Calculated properties

According to DFT-PBE, the point defect Mo_W× in TaWMo₂N₄ (P3m1, trigonal) (simulation box of 32 atoms) has a DOS within ~0.4 eV of EF of 0.321 states/eV per atom. At the DFT (LDA) level, RbTiPBr₂ (P6̄m2, hexagonal) shows a DOS within ~0.4 eV of EF of 0.317 states/eV per atom.